Calculated properties

We ran HSE06 hybrid DFT on rhombohedral SnMg2SiO6 [R3] (remark: doubtful: it includes the strain energy of another functional's geometry) and found that its energy of mixing ΔE_mix (reference states: MgSiO3 and MgSnO3, both in space group R-3) is 37.19 meV per atom.